crystal  space group  method  result
triclinic TaCrOF₅  P1  r2SCAN+U  mass per unit volume 4.50 g/cm³
VO(PO4)·H2O  P21  r2SCAN+D4  mean atomic volume 11.3 A^3/atom
orthorhombic Fe₂₃Zr₄Hf₉  Amm2  r2SCAN  theoretical electronic band gap 0.00 eV
Eu2AlTaO6  R-3  r2SCAN  mean atomic volume 11.7 A^3/atom